unsupported (111) nanosheet comprising 2 cationic layers of orthorhombic Pca21-ZrO2, P along [001], double-sided H2O adsorption (4 per face) with 1 H⁺ removed at P+ and re-adsorbed at P−, all per 46 Å² cell / r2SCAN+rVV10 (remark: not checked against measurements) / surface formation energy (mean of both faces, relative to the crystal and free H2O at 0 K) -0.30 J m-2 / formation energy relative to monoclinic P21/c bulk and gas-phase H2O at 0 K -181.0 meV per cation / parent bulk phase energy with the monoclinic (P21/c) bulk set to zero 34.8 meV per cation / energy change per cell on H2O uptake, relative to the bare film (negative if favourable) -10.022 eV
unsupported (011) nanosheet comprising 8 cationic layers of orthorhombic Pca21-HfO2, slab at +1.5% equibiaxial strain, polar axis along [001], coverage of 1 OH⁻ (positive face) and 1 H⁺ (negative face) per 38 Å² / LDA on r2SCAN+rVV10 geometries (remark: not checked against measurements) / surface formation energy (mean of both faces, relative to the equally strained crystal and free H2O at 0 K) 1.32 J m-2 / energy relative to the bulk monoclinic (P21/c) phase without strain and free H2O at 0 K 478.5 meV per cation / energy of the corresponding bulk at the same strain with respect to unstrained monoclinic (P21/c) bulk 84.8 meV per cation / adsorption energy ΔE_ads of H2O on the bare slab, normalized per pair of surface charges added (negative if stabilizing) -2.837 eV
a free-standing (001) film of 6 cation layers cut from antipolar orthorhombic (Pbca) Hf0.5Zr0.5O2, indexed on a 10.0 × 5.2 × 5.1 Å cell, Hf and Zr in alternate planes, with 5 H2O taken up on each face per 53 Å² cell / PBEsol on r2SCAN+rVV10 geometries (remark: the same calculation in r2SCAN+rVV10 missed its lab check) / surface formation energy (mean of both faces, relative to the crystal and free H2O at 0 K) -0.49 J m-2 / energy of adsorption on the initially bare film, per H2O (negative when energetically favoured) -1.479 eV